Calculated properties

According to r2SCAN, HfNbNi14 [P4/mmm] has a principal component of the electric field gradient at the hafnium site of 1.21 ×10²¹ V/m², an electric field gradient asymmetry η at the hafnium nucleus of 0.26, a Hf quadrupolar coupling magnitude of 98.3 MHz, a highest nuclear quadrupole resonance frequency of hafnium of 20.9 MHz, a principal component of the electric field gradient at the niobium site of 0.44 ×10²¹ V/m² and an electric field gradient asymmetry η at the niobium nucleus of 0.68.
According to r2SCAN+rVV10, CaCm<sub>2</sub>Te<sub>4</sub> [P2/m, monoclinic] has a principal component of the electric field gradient at the calcium site of -1.02 ×10²¹ V/m², an electric field gradient asymmetry η at the calcium nucleus of 0.09, a Ca quadrupolar coupling magnitude of 1.00 MHz and a highest nuclear quadrupole resonance frequency of calcium of 0.215 MHz.